Within r2SCAN meta-GGA, a Zn atom (neighbours O at 1.97, 2.02, 2.04 and 2.09 Å; H at 1.74 Å; nearest metal In at 2.99 Å; 1.74 Å from the defect) at interstitial H (charge 0; as H on metal; nearest metals Zn at 1.7 Å, Zn at 2.3 Å, Zn at 2.9 Å, Ga at 3.1 Å and In at 3.4 Å) in amorphous InGaZnO₄ with a low mass density of 5.24 g cm⁻³ (remark: a learned potential made the glass; this form is never the stable one in HSE06) is found to have a s-channel spin population in the atom's projector augmented-wave sphere of 0.000 electrons, a l = 1 projected spin population in the atom's PAW augmentation sphere of 0.011 electrons and a d component of the site-projected spin magnetisation (PAW sphere) of 0.075 electrons.

Within LAK on r²SCAN geometries, a Zn atom (neighbours O at 1.90 and 1.92 Å; nearest metal Zn at 2.83 Å; 1.67 Å from the defect) with the most spin in its sphere at an O vacancy (charge +1; the missing O was bonded to 1 Ga and 3 Zn; nearest metals Zn at 1.7 Å, Zn at 1.7 Å, Zn at 2.5 Å, Ga at 2.8 Å and Zn at 3.1 Å) in amorphous In-Ga-Zn oxide (In:Ga:Zn = 1:3:6) (remark: a learned potential made the glass; this form is never the stable one in HSE06) is found to have a s-channel spin population in the atom's projector augmented-wave sphere of 0.103 electrons, a l = 1 projected spin population in the atom's PAW augmentation sphere of 0.065 electrons and a d component of the site-projected spin magnetisation (PAW sphere) of 0.002 electrons.